Computed values

HSE06 hybrid DFT gives the (100) face of tetragonal SrNiGa3 (I4mm, #107) (10.7 Å thick) a calculated E_g of 0.00 eV. HISS gives the (001) surface of BiAsS3 (Pnma) (6.5 Å film) a calculated E_g of 1.98 eV. HSE06 hybrid DFT predicts that the (11-20) face of hexagonal Ti4C2GeSn (P-6m2, #187) (6.2 Å thick) has a calculated E_g of 0.00 eV. HSE06 hybrid DFT predicts that a sheet of rhombohedral Sn2Te3 (R-3m, #166) (1L) has a calculated E_g of 0.00 eV. HSE06 hybrid DFT predicts that a (100) film of Co3Pt2Ni4 (about 11 Å thick (on the ordered crystal's own axes), with Fe for the outermost Ni) has a calculated E_g of 0.00 eV. MS0 gives the (100) face of tetragonal ZrNb2N (P4/nmm, #129) (6.6 Å thick) a calculated E_g of 0.00 eV. HSE06 hybrid DFT gives the (11-20) face of rhombohedral CaHgI2 (R-3m, #166) (6.6 Å thick) a calculated E_g of 4.08 eV. HISS gives orthorhombic HfSnGe2O8 (Imm2, #44) a calculated E_g of 4.64 eV. DFT (PBEsol) gives the (110) face of tetragonal ZrMoO4 (I41/amd, #141) (8.8 Å thick) a calculated E_g of 0.49 eV. DFT-LDA gives rhombohedral Sc4Ag2CuAl (R-3m, #166) a calculated E_g of 0.00 eV. r²SCAN+rVV10 gives the (110) face of tetragonal Ag3Cu7 (P4/mmm, #123) (6.0 Å thick) a calculated E_g of 0.00 eV. MS-B86bl gives orthorhombic Pd2SnP (Pnma, #62) a calculated E_g of 0.00 eV.